| Crystal | Space group | Functional | Result |
|---|---|---|---|
| Sm4O4Se3 | Amm2 | r²SCAN | r.m.s. amplitude of vibration of samarium parallel to the a axis at 298 K 0.077 Å; rms displacement of Sm along the b axis at 298 K 0.068 Å; root mean square atomic displacement (Sm, ∥ c, 298 K) 0.078 Å; r.m.s. amplitude of vibration of oxygen parallel to the a axis at 298 K 0.079 Å; rms displacement of O along the b axis at 298 K 0.072 Å; root mean square atomic displacement (O, ∥ c, 298 K) 0.091 Å |
| RbLiCrO4 | P31c | r²SCAN | root mean square atomic displacement (Rb, ∥ c, 298 K) 0.135 Å; rms displacement of Rb perpendicular to c at 298 K 0.150 Å; root mean square atomic displacement (Li, ∥ c, 298 K) 0.126 Å; rms displacement of Li perpendicular to c at 298 K 0.140 Å; root mean square atomic displacement (Cr, ∥ c, 298 K) 0.103 Å; rms displacement of Cr perpendicular to c at 298 K 0.113 Å |